Calculated properties

crystal; space group; method; photovoltaic efficiency limit of a 0.5 μm film from direct optical transitions [%]
Ba2ZnReO6; Fm-3m; r2SCAN shifted to the HSE06 gap; 22.2
K2UMoO6; I4/mmm; r2SCAN+U shifted to the HSE06 gap; 22.1